Simulation summary

Task: estimate the HSE06 on r2SCAN geometries result for an O atom (bonded to 4 Zn; 3.19 Å from the defect) at an O vacancy holding one H (charge -1; as H on metal; the missing O was bonded to 3 In and 1 Zn; nearest metals Zn at 1.5 Å, Zn at 1.7 Å, Zn at 1.8 Å, Zn at 2.4 Å and Zn at 3.2 Å) in a-InGaZnO4 (remark: such values missed their lab check; a learned potential made the glass; metals trap two of the electrons, and in HSE06 such forms are almost never as stable as charge +1; includes a lasting rearrangement of the glass).
Answer: ¹⁷O quadrupole coupling constant (C_Q) 0.95 MHz